Formula & Case & Functional & Minimum Si-Mo distance [Å] & Shortest Si–Si interatomic distance [Å] & net atomic charge of the Si solute from Bader analysis [e] & Expansion normal to the boundary relative to the clean boundary [Å] \\
\hline
Si solute at the bcc Mo Σ13 (431)[$\bar{1}$11] STGB & substituting for Mo, 3.95 solute atoms per nm² & r²SCAN & 2.43 & 2.73 & -0.53 & -0.17 \\